First-principles data

* α-quartz SiO2 in P3221, interstitial B, net spin 0 μB at charge +3 and 1 μB at charge +2: r2SCAN meta-GGA (remark: one charge is never the lowest (negative U); an unsure charge correction; the carrier changes its orbital on the way; one vibration describes it poorly; such barriers missed their lab check, and real ones can be far lower) classical capture barrier from the configuration-coordinate curves (hole capture at charge +2) 0.17 eV